Simulation summary

formula, space group, method, theoretical bandgap energy [eV]
HfGeP, P4/nmm, HSE, 0.0